Calculated properties

r²SCAN on a learned potential's paths predicts that copper diffusion via vacancies in copper(II) aluminate spinel (ion charge: 2, path: the easiest) has a migration barrier of 0.54 eV.